DFT results

* Sr2ZnH6 (P-3m1): GGA-PBEsol electron effective mass 0.35 electron masses